We ran DFT-r2SCAN on a 2D slab of PtSSe and found that its calculated energy gap is 1.74 eV. When HfZrCl8 in P2 (1 + 1 superlattice) is calculated with r2SCAN+D3(BJ) (remark: doubtful), the electron effective mass is 6.06 m_0.